Simulation summary

γ-Nb4N3, crystal structure from r2SCAN | r2SCAN with spin–orbit coupling | a-axis ρ₀λ figure of merit in the constant-mean-free-path approximation 9.52 ×10⁻¹⁶ Ω m² | product of bulk resistivity and electron mean free path for current along c, with constant mean free path 14.1 ×10⁻¹⁶ Ω m² | constant-mean-free-path ρλ (harmonic mean over the three principal axes) 10.7 ×10⁻¹⁶ Ω m²
clean GaN(10-10) surface, etch step *NH + HF(g) → F (on 1 Ga) + *NH-H (HF splitting its H-F bond; once the site has reacted with 1 HF), simulation cell of 0.99 nm² | HSE06-D3(BJ)//r2SCAN+rVV10 | calculated HOMO–LUMO gap of the thin slab before the step, including surface states 2.89 eV | slab HOMO energy vs. vacuum before the reaction step -6.82 eV | slab LUMO energy vs. vacuum before the reaction step -3.93 eV | calculated transition-state bandgap of the thin slab with surface states 2.85 eV | calculated post-reaction thin-slab bandgap (products adsorbed, surface states included) 2.94 eV
layered hexagonal polymorph of AlN (kept unbuckled) with scandium on 33.3% of all metal sites (those of one basal plane filled before the adjacent plane is started), fully relaxed Al32Sc16N48 supercell | r²SCAN (remark: not checked against measurements) | energy relative to the wurtzite phase 79.6 meV per formula unit
hydroxylated α-quartz SiO2(0001) (9.7 geminal silanols/nm²), ordered monolayer of the aminosilane C8H21NSi (O-H* + R-SiMe2(NMe2) → O-SiMe2R* + HNMe2, R = butyl), molecules packed at 3.25 per nm², 2 to a cell | BEEF-vdW on rev-vdW-DF2 geometries (remark: this kind of calculation missed its lab check; such changes were mostly too negative) | vacuum level shift ΔE_vac on coating, excluding band bending -1.18 eV
L12 ZrRh3 [Pm-3m], (111) top surface, current in that plane and perpendicular to [10-1], single crystal with fully diffuse surfaces | r2SCAN + a Boltzmann size-effect model (remark: not checked against measurements; its bulk resistivity comes from a calculation that missed its lab check) | resistivity at 295 K for a film thickness of 5 nm 20.2 μΩ-cm | resistivity at 295 K for a film thickness of 10 nm 16.0 μΩ-cm | resistivity at 295 K for a film thickness of 20 nm 13.8 μΩ-cm
bare Si0.5Ge0.5(100) slab whose surface dimers are buckled with p(2×2) periodicity, reaction PH2(tBu) → PH(tBu)* + H* (PH2(tBu) = (tert-butyl)phosphine), at a gas pressure of 10 Pa, in a 1.22 nm² simulation cell | transition-state theory on optB88-vdW//r2SCAN+rVV10 (remark: r2SCAN+rVV10 missed its lab check on sticking probabilities; a lower path may exist; one random arrangement of the alloy) | Arrhenius activation energy Ea with the adsorbed state as initial state, T = 250 °C 0.83 eV | log10 of the rate constant from the adsorbed state in s⁻¹ at 250 °C 4.8 | log10(k_−1/s⁻¹) for the reverse step at 250 °C 3.4 | log10(forward TOF / s⁻¹) at 250 °C, without the back reaction 4.2
dissociation of adsorbed CH3CH into CH2CH* and H* on Si-terminated NbSi2(10-12) | harmonic transition-state theory on RPBE//rev-vdW-DF2 | decadic logarithm of the forward rate coefficient in s⁻¹ at 200 °C 7.2 | decadic logarithm of the forward rate coefficient in s⁻¹ at 300 °C 8.1 | decadic logarithm of the forward rate coefficient in s⁻¹ at 400 °C 8.8 | log10(k_rev/s⁻¹) at 300 °C, per site at unit coverages 7.6
rock salt Zn0.67Mg0.33O with Ti on 2.08% of the cation sites and compensating vacancies on 2.08% of the cation sites, stress-free, one quasi-random Zn30Mg16TiO48 cell | r2SCAN+rVV10 | unit-cell volume per cation site 18.98 Å3
rutile TiO2 [P42/mnm], Si interstitial | DD-RSH-CAM (remark: this charge state isn't settled) | closest silicon–oxygen distance, charge state +4 1.61 angstrom | closest silicon–oxygen distance, charge state +3 1.61 angstrom
polar orthorhombic HfO2 (space group Pca2₁), on a (011) polar-phase template at +2% epitaxial strain, each phase in its own minimum-energy orientation | r2SCAN+rVV10 | Hf effective coordination number 6.7 | mean interatomic distance from Hf to its bonded neighbors 2.141 angstrom | O effective coordination number 3.4 | mean interatomic distance from O to its bonded neighbors 2.141 angstrom
a-Si3N4 with 4.3 NH2/nm² and 4.3 NH/nm², Mo(CO)6 adsorbed on a full inhibitor layer of acetylacetone (enol) (bound by Hacac + NH2* → C5H7O2* + NH3; 3.4 per nm²), A = 1.16 nm² per cell | transition-state theory on HSE06-D3(BJ)//r2SCAN+rVV10 (remark: not checked against measurements; one patch of a glass that a learned potential made; the slab has a lower form; with estimated vibrations) | molecular desorption activation energy from the local Arrhenius slope at 250 °C 0.39 eV | decadic logarithm of the molecular desorption rate constant in s⁻¹ at 150 °C 11.7 | decadic logarithm of the molecular desorption rate constant in s⁻¹ at 250 °C 12.7
Al2O3 on cation-terminated In0.5Ga0.5As(001), Al atom (bonded to 6 O at 1.84 to 2.25 Å; 3.1 Å into the amorphous Al2O3 from the interface) in a stack | PBEsol ΔSCF on HSE06 geometries (remark: atoms' shifts narrowly missed their lab check; one small model of the interface; the alloy is an ordered stand-in; the frozen core made Al's shifts 12% off in test molecules) | Al 2p binding energy shift relative to the average inside the amorphous Al2O3 -0.06 eV | initial-state (IS) term of the Al 2p core-level shift (CLS) with the mean line inside the amorphous Al2O3 taken as zero 0.14 eV | core-hole screening contribution to the Al 2p shift with respect to the average line in the interior of the amorphous Al2O3 -0.20 eV
amorphous Al2O3 with 7.2 OH per nm², surface Al atom (bonded to 4 O; 3.1 Å below the adsorbate-free surface's top heavy atom) beside reacted Mo(NMe2)4 (turned into C8H25MoN4 (with H from the slab, on O)), coverage 0.90 per nm² | PBEsol ΔSCF on r2SCAN+rVV10 geometries (remark: its lab check passed, but had no case like this; one small patch, and a learned potential made the glass; the surface is metastable, as it has a lower form; its calibration, in a metal, may not carry over; other products may be lower) | BE(Al 2p3/2) relative to E_vac of the surface prior to adsorption (single-line experimental calibration) 79.20 eV
RuAl [Pm-3m], free-standing 0.43 nm thick (111) film, 5 atomic layers, both faces Al-terminated | r²SCAN (remark: magnetic here, unlike the bulk, perhaps spuriously; functionals differ widely on its moments) | density of states at the Fermi level 0.917 states/(eV atom)
zinc-blende InP [F-43m], O incorporated on the P sublattice adjacent to N incorporated on the P sublattice, charge 0, Cs symmetry, local vibrational mode: the 2nd highest of 6 | r²SCAN | harmonic vibrational wavenumber 444 1/cm | ω_harm (64-site cell, 1 k-point) 443 1/cm | harmonic wavenumber after ¹⁴N → ¹⁵N isotopic substitution at the defect N atom 430 1/cm
gas-phase ligand exchange Mo(CH2CHCH2)Cp(CO)2 + AlCl3 → Mo(CH2CHCH2)Cl(CO)2 + AlCpCl2 | ωB97X-D3(BJ) | distance between the newly bonded Mo and Cl atoms in the first product 2.30 angstrom | Mo–Cl Mayer bond order in the first product (new bond) 0.95 | Hirshfeld partial charge on the Mo atom of the first product 0.48 e | new Al–C bond length in the second product 2.19 angstrom | second-product Mayer bond order for the newly created Al–C bond 2.18 | q_Hirshfeld(Al) in product 2 0.46 e
TiSi2 [Fddd], randomly distributed Si vacancies, 6.2 defects per 100 lattice sites, i.e. 9% of the Si sublattice | PBEsol | root mean square deviation (RMSD) of atomic positions from the lattice sites 0.16 angstrom | largest principal strain against the perfect crystal at equal volume (in any cell, uncertain by up to 2 points) 1.0 %
amorphous phase of Ta2O5, one H2O molecule, single-cell bottleneck in a ring containing 7 tantalum and 7 oxygen atoms, center-to-nearest-atom distance 1.98 Å in the pristine glass, closest approach 1.80 Å between H and O | r2SCAN+rVV10 (remark: a learned potential made the glass; bonds of the glass change; for the intact gas, which may also react with the glass; one of the path's saddles is unconfirmed, so the barrier may be too low; a lower path may be missing) | distance covered in the barrier-crossing hop 1.7 angstrom | largest net atomic displacement in the glass network on barrier crossing 1.5 angstrom | ΔE‡ for that one hop from the shallower to the deeper site (coarser settings) 0.43 eV | ETS − E(deeper site) for that single hop at coarser settings 1.31 eV
SiBr* → Br* + Si* step on silicon-terminated Mo3Si(110) | harmonic transition-state theory on RPBE//rev-vdW-DF2 (remark: the saddle is mainly another motion than the bond's breaking) | decadic logarithm of the forward rate coefficient in s⁻¹ at 200 °C 8.2 | decadic logarithm of the forward rate coefficient in s⁻¹ at 300 °C 8.9 | decadic logarithm of the forward rate coefficient in s⁻¹ at 400 °C 9.5 | log10(k_rev/s⁻¹) at 300 °C, per site at unit coverages 8.7
diamond (C), F at a substitutional site, neutral charge state, 1 unpaired electron, defect concentration 1 × 10²⁰ cm⁻³ | r2SCAN + T-matrix and Boltzmann transport (remark: this method missed its lab check; leaves out scattering by the defect's spin or reorientation) | lattice thermal conductivity at 300 K with defect scattering from the mass difference only 1620 W/m-K | κL (300 K, defect IFC perturbation only) 690 W/m-K
rutile GeO2 [P42/mnm], Zn incorporated on the Ge sublattice | DD-RSH-CAM (remark: a charge may not be stable; the host's gap may be too wide) | charge-state transition level (-/0) referenced to the VBM 1.46 eV | charge-state transition level (-/0) under the CBM 3.78 eV | charge-state transition level (2-/-) referenced to the VBM 1.49 eV | charge-state transition level (2-/-) under the CBM 3.74 eV
α-AlF3(01-12) with one added AlF3 unit, reaction Al* + F* + HI(g) → AlI* + HF(g) at the added Al atom (originally bonded to 5 F), 1.92 nm² cell | RPBE//r2SCAN+rVV10 (remark: not checked against measurements) | ΔE of ligand uptake 0.47 eV
Y-doped layered hexagonal Al0.83Sc0.17N (4.17% of cation sites, layers held flat), unstressed, disorder represented by a single Al38Sc8Y2N48 quasirandom cell | PBEsol (remark: the same calculation in HSE06 missed its lab check) | calculated energy band gap (counting any defect levels) 2.05 eV
Si-O bond-breaking step in wet etching of SiO2 (modeled by the Si(OSiH3)2(OCH3)-OSiH3 cluster) by liquid water, 3 additional explicit water molecules, pure water, associative mechanism | r2SCAN-D4/SMD//B3LYP-D4 (remark: this method missed its lab check; the change with temperature is unreliable) | log10 of the reaction rate per bond in 1/s from the Eyring equation for pure water at 80 °C 0.4 | log10 of the reaction rate per bond in 1/s from the Eyring equation for pure water at 160 °C 0.8